Formula  System  Method  Remark  Result
gas-phase dissociative electron attachment e⁻ + MeCH=NH → CH2CHNH⁻ + H  parent molecule: ethanimine  B2GP-PLYP-D3(BJ)//ωB97X-D3(BJ)  not checked against measurements  thermochemical threshold energy at 0 K 2.68 eV
gaseous Nb(OMe)  name: methoxoniobium  r2SCAN-D4//ωB97X-D3(BJ)  the singlet is spin-contaminated, so the true gap may differ much  electronic energy of the singlet relative to the quintet 0.78 eV